β-Ga$_{2}$O$_{3}$ (#12), Al–Ti defect pair (Al$_{\mathrm{Ga}}$–Ti$_{\mathrm{Ga}}$), charge +1, on the Ga site with 6 O at 1.94 to 2.07 Å, atom: O with 1 Ga at 1.88 Å, 1 Ti at 1.89 Å and 1 Al at 1.96 Å, 1.9 Å from the defect
functional: PBEsol ΔSCF on r²SCAN geometries
remark: such values missed their lab check
O 1s XPS chemical shift vs. the equivalent site in the defect-free crystal: 0.69 eV
O 1s core-level shift with respect to the site-averaged pristine bulk value: 0.47 eV

HF-mediated oxidation of the Si-Si linkage of cluster SiH(SiH$_{3}$)(OH)-SiH$_{3}$ (silicon model) by peracetic acid in H2O, nonconcerted oxidation, 3 additional explicit H₂O, 1 M preformed etchant complex
functional: ωB97M-V/SMD//B3LYP-D4
remark: this method missed its lab check
electronic energy of the entrance-channel complex relative to the separated-reactant asymptote: -37.8 kJ mol⁻¹
electronic energy ΔE of transition state 1 (hydrogen transfer and Si–O bond formation) referenced to the free reactants: 6.1 kJ mol⁻¹
electronic energy of the adduct intermediate relative to the separated reactants: 1.0 kJ mol⁻¹
electronic energy of the second transition state relative to the separated reactants, Si-O forms, Si-Si breaks, O-O breaks and H transfer: 22.1 kJ mol⁻¹
electronic energy change from the isolated reactants to the product complex: -580.4 kJ mol⁻¹